Calculated properties

Calculations on Fe3Ir2 [C2/m, #12] with r2SCAN meta-GGA yield a shear elastic modulus of 106 GPa and an elastic modulus (E) of 274 GPa.

Calculations on Ti4AgGaC2 [P6_3/mmc, #194] with r2SCAN meta-GGA (remark: the magnetic order is undecided) yield a magnetization M of 0.1 μB/atom.

Calculations on a (110) slab of NaGaGe2O6 pyroxene with r2SCAN+rVV10 yield an ionization energy of 8.0 eV.

Calculations on Ti3V2Ge3 [P63/mcm] with r2SCAN meta-GGA yield a resistivity–MFP product of 35.6 10⁻¹⁶ Ω m², a best-axis ρλ product of 21.7 10⁻¹⁶ Ω m², a resistivity–mean free path product along the least favorable axis of 52.4 10⁻¹⁶ Ω m² and a current spin polarization P (majority minus minority) of 0.00 %.

Calculations on Pt2CuSn4 [R-3m, #166] with r2SCAN+rVV10 yield a mean atomic volume of 21 A^3/atom.

With r2SCAN+rVV10, we obtain for Lu2RhTl [P4/mmm, #123] a mean atomic volume of 22 A^3/atom.

With r2SCAN+rVV10, we obtain for chalcopyrite cadmium tin arsenide a calculated density of 5.65 g/cm³, a signed distance to the hull of all other phases (positive above) of -52 meV/atom and a cohesive energy of the solid of 2.91 eV per atom. Experimentally, it has a density of 5.72 g/cm³ (chalcopyrite).

Calculations on GeSi2O6 [C2, #5] with r2SCAN meta-GGA yield a self-trapping energy E_ST of a hole of 0.765 eV and a hole polaron level above the VBM of 2.13 eV.

Calculations on chalcopyrite cadmium tin phosphide with r2SCAN meta-GGA yield a formation enthalpy of -0.2 eV per atom. Measurements on it find a formation enthalpy of -89.8 kJ/mol.

With r2SCAN meta-GGA, we obtain for a Zn interstitial (Zn_i) in inverse spinel zinc orthostannate [Imma, #74] (remark: may include the filling of a band) a Zn–host binding energy for a single guest atom of -2.27 eV and an intercalation voltage for one added Zn atom of -1.14 V.

With r2SCAN meta-GGA, we obtain for Y3CoAl3 [C2/m] an elongation of the equilibrium morphology of 1.01, a flatness of the minimum-surface-energy crystal shape of 1.27, a surface area fraction of the dominant form on the equilibrium crystal shape of 28 %, an area-averaged γ of the equilibrium crystal shape (ECS) of 1.161 J/m2, a formation energy of a 5-nanometer particle of -0.193 eV per atom and a Wulff shape sphericity Ψ of 0.92.

Calculations on MnIn8(PF6)7F6 [P1, #1] with r2SCAN meta-GGA yield a shear elastic modulus of 4 GPa and an elastic modulus (E) of 11 GPa.